| Compound | Case | Method | Remark | Mean bond length ⟨r⟩ of the stretching bonds [Å] | Longitudinal Cartesian force constant between the bonded atoms [eV/Å²] | Relative contribution of the named vibration to the band [%] |
|---|---|---|---|---|---|---|
| (101) surface of α-cristobalite SiO2 with 4.9 Q³ silanols/nm² | band of the Hf-N stretch of N bonded to two C and Hf (mixed with the rock of CH3 bonded to N; symmetric N-C stretch of CH3 bonded to N; the higher in wavenumber of 2 such; one mode per cell) at the reacting site after the step O-H* + HfCp(NMe2)3 → O-Hf(C5H5)(NMe2)2* + HNMe2, 1.6 nm² cell | r2SCAN+rVV10 | the product may have lower forms | 2.011 | 19.5 | 42 |